{"compound": "Pd5Te", "space_group": "P-62m", "system": "(0001) surface", "method": "r2SCAN", "remark": "on the Pd side of (0001), next to Pd", "CH₄ dissociation barrier starting from the gas-phase molecule at the r2SCAN level [eV]": 0.77, "CH₄ dissociation barrier relative to the adsorbed molecule at the r2SCAN level [eV]": 0.89, "energy of the CH₄ dissociation transition state with the r2SCAN functional [eV]": 0.77, "E_FS(CH₄ dissociation, adjacent fragments, r²SCAN) [eV]": 0.19}
{"compound": "Ni₆IrZn₃Ga₂ (311) surface", "space_group": "Pmmm", "method": "r2SCAN", "remark": "on (311), next to Ir", "CH₄ dissociation barrier starting from the gas-phase molecule at the r2SCAN level [eV]": 0.40, "CH₄ dissociation barrier relative to the adsorbed molecule at the r2SCAN level [eV]": 0.47, "energy of the CH₄ dissociation transition state with the r2SCAN functional [eV]": 0.40}
{"compound": "cubic rhodium silicide (100) surface", "space_group": "P2₁3", "method": "r2SCAN", "remark": "on (100), next to Rh", "CH₄ dissociation barrier starting from the gas-phase molecule at the r2SCAN level [eV]": 0.98, "CH₄ dissociation barrier relative to the adsorbed molecule at the r2SCAN level [eV]": 1.11, "energy of the CH₄ dissociation transition state with the r2SCAN functional [eV]": 0.98}
{"compound": "TiIr₄Zn₃ (110) surface", "space_group": "Im3̄m", "method": "r2SCAN", "remark": "on the TiIr2Zn side of (110), next to Ir", "CH₄ dissociation barrier starting from the gas-phase molecule at the r2SCAN level [eV]": 0.56, "CH₄ dissociation barrier relative to the adsorbed molecule at the r2SCAN level [eV]": 0.68, "energy of the CH₄ dissociation transition state with the r2SCAN functional [eV]": 0.56}
{"compound": "Ni13OsZn6Ga4", "space_group": "P1", "system": "(001) surface", "method": "r2SCAN", "remark": "on the Ni3OsZnGa3 side of (001), next to Os", "CH₄ dissociation barrier starting from the gas-phase molecule at the r2SCAN level [eV]": 0.49, "energy of the CH₄ dissociation transition state with the r2SCAN functional [eV]": 0.49}
{"compound": "Sc₂CoGa (110) surface", "space_group": "Fm3̄m", "method": "r2SCAN", "remark": "on (110), C next to Sc, H to Co and Sc", "CH₄ dissociation barrier starting from the gas-phase molecule at the r2SCAN level [eV]": 0.17, "CH₄ dissociation barrier relative to the adsorbed molecule at the r2SCAN level [eV]": 0.42, "energy of the CH₄ dissociation transition state with the r2SCAN functional [eV]": 0.17}
{"compound": "La₂Ru₃Os (101̄1) surface", "space_group": "R3̄m", "method": "r2SCAN", "remark": "on (10−11), C next to La and Ru, H to Ru", "CH₄ dissociation barrier starting from the gas-phase molecule at the r2SCAN level [eV]": 0.42, "CH₄ dissociation barrier relative to the adsorbed molecule at the r2SCAN level [eV]": 0.55, "energy of the CH₄ dissociation transition state with the r2SCAN functional [eV]": 0.42}
{"compound": "Na₁₇CaMg₁₈RhBi₁₇ (001) surface", "space_group": "P4mm", "method": "r2SCAN", "remark": "on the Na side of (001), next to Rh", "CH₄ dissociation barrier starting from the gas-phase molecule at the r2SCAN level [eV]": 0.53, "CH₄ dissociation barrier relative to the adsorbed molecule at the r2SCAN level [eV]": 0.64, "energy of the CH₄ dissociation transition state with the r2SCAN functional [eV]": 0.53, "E_FS(CH₄ dissociation, adjacent fragments, r²SCAN) [eV]": -0.28}